First-principles data

PET-OMat-S (machine-learned potential) run on GeSb2Te4 (R3m) (remark: doubtful: it includes the strain energy of another functional's geometry) finished: heat of formation = -0.11 eV/atom [lab value: GeSb2Te4 (layered tetradymite-like, R-3m): formation enthalpy = -79.14 kJ/mol (298 K, silver-saturated, extrapolated from 455-505 K, EMF of galvanic cells)]
PBE run on hafnium titanium silicide (HfTiSi2) (P21/m), vanadium replacing Hf, site fraction 1/8 finished: substitutional energy = 1.03 eV
revTPSS run on Pb5S4Se (C2/m), (100) surface, 18.5 Å film (remark: doubtful: it includes the strain energy of another functional's geometry) finished: surface energy per unit area = 0.45 J/m^2
PBE run on Mg2CdO3 (P-3m1) finished: lattice parameter along the a axis = 3.117 Å, lattice parameter c = 7.795 Å
PBE run on Li3Cu2O4 (C2/m), Ni substituting for Cu, 16.7% Ni finished: lattice parameter along the a axis = 10.23 Å, lattice parameter b = 2.764 Å, lattice parameter c = 7.271 Å, ⟨d_NN⟩ (dopant site, 4-fold coordination) = 1.874 Å, change in average atomic volume = -2.470 %
r2SCAN run on La2TaNbO8 (C2), Sr substituting for La (site 1 of 2), 1 in 4 finished: lattice parameter along the a axis = 7.320 Å, lattice parameter b = 11.51 Å, lattice parameter c = 5.166 Å, ⟨d_NN⟩ (dopant site, 8-fold coordination) = 2.563 Å, change in average atomic volume = 0.628 %
HSE06+D4 run on LuInAsCl, neutral In on the Lu site (InLu) in a sheet, 36-atom host supercell (remark: doubtful) finished: calculated largest spacing between adjacent energy levels near the Fermi level = 0.879 eV
r2SCAN run on MoSi2-type Hf2Cu (I4/mmm), (100) surface, 4.7 Å film finished: density of electronic states g(E) within roughly 0.2 eV on either side of the Fermi level = 1.339 states/eV per atom
LDA run on YSc4AlN6 (Cm) (remark: doubtful: it includes the strain energy of another functional's geometry) finished: energy relative to the composition-weighted average of YSc5N6 and YAl5N6 in their C2/m forms = 49.35 meV/atom
HSE06 run on galena (PbS) (Fm-3m), (110) surface, 8.5 Å film finished: VBM depth below vacuum = 5.14 eV [lab value: PbS (Fm-3m): ionisation energy = 5 eV (photoemission threshold)]
r²SCAN+rVV10 run on GeBi2Te4 (R-3m), ultrathin sheet, 2 layers thick finished: conduction band minimum below the vacuum level = 4.19 eV
PBE run on hafnium titanium silicide (HfTiSi4) (F222), neutral missing Si atom (VSi) (next to 3 Hf, 9 Si and 2 Ti), 36-atom host supercell finished: mean radial shift ⟨Δr⟩ of the defect's first neighbours (negative if inward) = -0.021 Å, greatest distance moved by any host atom = 0.058 Å
Buckingham (force field) run on brookite (TiO2), (010) surface plane, thickness t = 4.6 Å finished: surface energy per unit area = 2.11 J/m^2 [lab value: TiO2 (brookite, Pbca): mean surface energy = 1 J/m² (calorimetry)]
r2SCAN run on (001)-oriented rock-salt PbSe surface, thickness t = 15.5 Å finished: surface energy per unit area = 0.24 J/m^2
HSE06 run on (110)-oriented zinc-blende InSb surface (F-43m), thickness t = 9.2 Å finished: VBM depth below vacuum = 4.94 eV [lab value: ionisation energy = 4.77 eV (single crystal, (110) face, photoelectric threshold)]
PBEsol run on MgCdIn3AlO8 (R3m) finished: energy relative to the composition-weighted average of Mg2In3AlO8 and Cd2In3AlO8 in their R-3m forms = 8.757 meV/atom